According to HSE06@PBE, a 2D sheet of boron phosphide (P-6m2) (1 layer thick) has an ionization potential of 5.4 eV.

According to PBEsol, CoAuIn2 (Cmmm) (remark: doubtful) has a magnetic moment of 0.2 μ_B/atom.

At the PBEsol level, the Ga_Ge defect (site 2 of 5) in ordered Ge₀.₆₂₅Si₀.₃₇₅ (P3m1) (doped with 5% gallium) shows a unit-cell edge length a of 3.929 angstrom, a c of 12.94 angstrom, a ⟨dNN⟩ (dopant site, 4-fold coordination) of 2.402 angstrom and a volume change per atom of -0.012 %.

According to PBEsol, the CoIr₂(001) surface (C2/c) (thickness t = 10.8 Å) has a magnetic moment of 0.3 μ_B/atom.

According to AM05, the rocksalt lead(II) sulfide(001) surface (thickness t = 15.0 Å) has a surface energy per unit area of 0.2 J/m2.

According to LDA, the ordered In₀.₂Al₀.₈P₀.₆As₀.₄(100) surface (Imm2) (thickness t = 4.0 Å) (remark: doubtful: it includes the strain energy of another functional's geometry) has a surface energy per unit area of 0.8 J/m2.

At the PBEsol level, In (P63/mmc) shows an electronic density of states near the Fermi level (within about 0.4 eV) of 0.498 states/eV per atom.

At the r2SCAN+D3(BJ) level, a 2D sheet of zirconium triselenide (P2₁/m) (1 layer thick) shows a nearest-neighbor distance averaged over all atoms of 2.539 angstrom, a thickness d from the bottommost to the topmost atom of 6.211 angstrom, a unit-cell edge length a of 3.760 angstrom and a lattice parameter b of 5.443 angstrom.